Simulation summary

Sr5Ir3O12 (P-62m), Pt substituting for Ir, 1 in 6 / r2SCAN+D3(BJ) / density of states within about 0.4 eV of the Fermi level 0.486 states/eV per atom
In2Cu2AgNi (P3m1) / HISS / density of states within about 0.2 eV of the Fermi level 0.219 states/eV per atom
Ga4In3As7 (P1), Ga_{In}^{0} defect (site 1 of 3), 28-atom cell, μ_i = μ_i(pure element) / WC (remark: doubtful: it includes the strain energy of another functional's geometry) / defect formation energy -0.3 eV
Cs2GeBr4ClI (I4mm) / DFT (PBEsol) / transverse speed of sound in a polycrystal 1.178 km/s / elastic Debye temperature 119.8 K
W3Ta3B4 (Cm), Cl_{B} defect (site 1 of 3), substitution level 1/12 / DFT (r2SCAN) / lattice constant a 8.705 Å / lattice constant b 8.625 Å / lattice constant c 3.268 Å / mean distance from the doped site to its nearest neighbour 2.397 Å / change in volume per atom 2.427 %
BaGe2As2 (P42mc), P_{As} defect, P doping level: 6.25% / hybrid DFT (HSE06) / lattice constant a 7.835 Å / lattice constant c 8.695 Å / mean distance from the doped site to its 2 nearest neighbours 2.331 Å / change in volume per atom -0.514 %
Hf3Si2 (P4/mbm), In_{Si} defect, substitution level 1/12 / rMS-RPBEl / density of states within about 0.4 eV of the Fermi level 0.659 states/eV per atom
Bi2SnIn2Ca (Pmc21) / N12 / density of states within about 0.4 eV of the Fermi level 0.442 states/eV per atom
Ni5Fe2 (C2/c), (110) slab, 8.0 Å thick film / DFT (r2SCAN) / density of states within about 0.2 eV of the Fermi level 0.731 states/eV per atom / spin polarisation near the Fermi level -60.21 % / largest spin moment on one atom 3.195 μB
InGa4P5 (I-4m2) / DFT (r2SCAN) / mean electron mass 0.26 m_e
NbTi (Pm-3m), (110) slab, 4.6 Å thick film / PBEsol+DMFT / calculated band gap 0.0 eV
full-Heusler SnCo2Mn / HSE03 / density of states within about 0.4 eV of the Fermi level 0.573 states/eV per atom / spin polarisation near the Fermi level -58.81 % / largest spin moment on one atom 4.094 μB; vs measured: ordered moment 3.6 μB (L2_1, for Mn)
LaPd2Sn2 (C2/m), (110) surface, 13.0 Å film / DFT (r2SCAN) / mean distance to the nearest neighbour 2.732 Å / distance between the film's outermost nuclei 12.04 Å / shortest distance between two atoms 2.636 Å
Cu3PSe4 (Pmn21), Sn substituting for Se (site 2 of 3), 1 in 16 / optB86b-vdW (remark: doubtful: it includes the strain energy of another functional's geometry) / substitution energy 1.1 eV
OsCoF6 (R-3), (11-20) slab, 7.8 Å thick film / CHGNet 0.3.0 (machine-learned potential) / surface energy 0.7 J/m2
Fe3NbLi4O12 (P2), Vac_{Fe}^{0} defect (site 2 of 3), periodic cell with 40 atoms / hybrid DFT (HSE06) (remark: not the ground state; doubtful) / calculated widest gap near the Fermi level 0.435 eV